Simulation summary

Calculations on orthorhombic barium iodide ((001) biaxial strain, ε = +1.5%) with PBE yield a longest I bond length in the first coordination shell of 3.682 Å and a strain along the (001) plane normal of -1.149 %.